Formula	Method	Remark	Result
unimolecular decomposition of SeOF3(g) to SeF3(g) and O(g)	r²SCAN-D4//ωB97X-D3(BJ)	not checked against measurements	bond dissociation energy at 0 K 2.91 eV
the reaction Al(CH3)3Cl* + TiCpCl2* → Ti(CH3)CpCl2* + Al(CH3)2Cl* on Al-terminated Al3Ti(110)	optB88-vdW//rev-vdW-DF2	this method puts whole depositions too far uphill; an adsorbate has partly split	reaction energy (each species adsorbed separately) 0.45 eV